- LaPt2Ge in Pnma, (100) surface, 3.8 Å film: r²SCAN (remark: doubtful) DOS within ~0.2 eV of EF 0.526 states/eV per atom
- TiMo2RuN4 (11-20) in P-3m1, 4.3 Å film: r²SCAN E_surf 2.3 J/m^2
- YMn2Ge2 in I4/mmm, Vac_Y^{×} center, 25-atom cell: PBEsol+DMFT highest long-lived on-site d-electron moment in the paramagnetic (PM) phase 3.245 μ_B, maximum short-time (τ = 0) d-shell moment 3.469 μ_B
- ZrV3C4 in R-3m, N_C center (next to 6 V), 1 in 16: r²SCAN lattice constant a 3.040 Å, c-axis lattice parameter 29.59 Å, average distance from the dopant site to its 6 nearest neighbors 2.158 Å, lattice volume change on a per-atom basis -0.097 %